Simulation summary

| Formula | System | Theory | Remark | ²H QCC (C_Q) [MHz] | η_Q |
|---|---|---|---|---|---|
| amorphous In2O3 | H atom (neighbours In at 1.74 Å (which has 4 O); nearest O at 2.33 and 2.60 Å; H at 1.64 Å) at two interstitial H from a split H2 (charge 0; as one H on metal and a hydroxyl; the metals nearest to either H are In at 1.7 Å, In at 2.7 Å, In at 2.8 Å, In at 2.9 Å and In at 3.2 Å) | HSE06 on r²SCAN geometries | such values missed their lab check, which had only other elements; a learned potential made the glass; includes a lasting rearrangement of the glass | 0.061 | 0.13 |
| amorphous In-Zn oxide (In:Zn = 5:1) | H atom (neighbours In at 1.81 Å (which has 5 O), In at 2.13 Å (5 O); nearest O at 2.38 and 2.55 Å) at interstitial H (charge -1; as H on metal; nearest metals In at 1.8 Å, In at 2.1 Å, In at 2.8 Å, In at 3.1 Å and In at 3.2 Å) | HSE06 on r²SCAN geometries | such values missed their lab check, which had only other elements; a learned potential made the glass; usually not the lowest form at this charge | 0.058 | 0.15 |
| amorphous InGaZnO_x (In/Ga/Zn molar ratio 1/1/2) | H atom (of a hydroxyl; nearest O at 0.968 and 2.42 Å; its O has Zn at 1.98 Å (which has 4 O), In at 2.24 Å (6 O), In at 2.39 Å (6 O)) at interstitial H (charge -1; as a hydroxyl; nearest metals Zn at 2.4 Å, In at 2.6 Å, In at 2.7 Å, Ga at 2.9 Å and Zn at 2.9 Å) | HSE06 on r²SCAN geometries | such values missed their lab check, which had only other elements; a learned potential made the glass; it may ionize in a larger cell; metals trap two of the electrons, and in HSE06 such forms are almost never as stable as charge +1; includes a lasting rearrangement of the glass | 0.297 | 0.02 |
| amorphous InGaZnO_x (In/Ga/Zn molar ratio 1/4/1) | H atom (neighbours Zn at 1.72 Å (which has 4 O), Ga at 1.78 Å (4 O); nearest O at 2.57 and 2.66 Å) at an O vacancy holding two H (charge +2; as one H on metal and a hydroxyl; the missing O was bonded to 1 In, 1 Ga and 1 Zn; nearest metals Ga at 2.1 Å, Zn at 2.2 Å, In at 2.7 Å, Ga at 2.8 Å and Zn at 3.1 Å) | DFT-r2SCAN | such values missed their lab check, which had only other elements; a learned potential made the glass | 0.054 | 0.32 |